First-principles data

HfZrO4 [Pc], Al on Hf's site next to Ta on Hf's site, polar orthorhombic phase, Hf and Zr in alternate (001) planes, charge +1, spin 1/2, about C1 symmetry, nucleus: Hf with 7 O at 2.02 to 2.47 Å, 2.47 Å from the atom with the most spin by HSE06 (remark: the isotropic part lacks core polarization) -> smallest-magnitude principal value of the ¹⁷⁷Hf hyperfine tensor -8.60 MHz, hafnium-177 hyperfine interaction tensor eigenvalue with the middle absolute value -9.25 MHz, ¹⁷⁷Hf A-tensor eigenvalue of largest magnitude -9.52 MHz
monoclinic HfO2, pair made of Si at the Hf position and Nb at the Hf position, charge 0, spin 1/2, about C1 symmetry, nucleus: Hf with 7 O at 2.06 to 2.24 Å, 3.42 Å from the atom with the most spin by HSE06 (remark: hardly checked against measurements for such a metal; the isotropic part lacks core polarization) -> smallest-magnitude principal value of the ¹⁷⁷Hf hyperfine tensor 19.0 MHz, hafnium-177 hyperfine interaction tensor eigenvalue with the middle absolute value 20.0 MHz, ¹⁷⁷Hf A-tensor eigenvalue of largest magnitude 20.5 MHz
zircon-type HfSiO4, pair made of N at the O position and N at the O position, charge +1, spin 1/2, about C1 symmetry, nucleus: Hf with 6 O at 2.04 to 2.40 Å and 2 N at 2.14 to 2.25 Å, 2.14 Å from the atom with the most spin by HSE06 (remark: a lower, rearranged state exists; the isotropic part lacks core polarization) -> smallest-magnitude principal value of the ¹⁷⁷Hf hyperfine tensor -8.50 MHz, hafnium-177 hyperfine interaction tensor eigenvalue with the middle absolute value -15.5 MHz, ¹⁷⁷Hf A-tensor eigenvalue of largest magnitude -15.9 MHz